crystal	case	method	d(Mo–F) of the breaking bond [Å]	Mayer bond order of the breaking Mo–F bond	d(Si–I) of the breaking bond [Å]	Mayer bond order of the breaking Si–I bond	Mo···I separation in the nascent bond [Å]	Mayer bond order of the forming Mo-I bond
activated complex through which MoOF4 and SiH2I2 exchange ligands in the gas phase to form MoOF3I and SiH2FI	on the singlet surface	ωB97X-D3(BJ)	2.04	0.46	2.50	0.88	2.84	0.69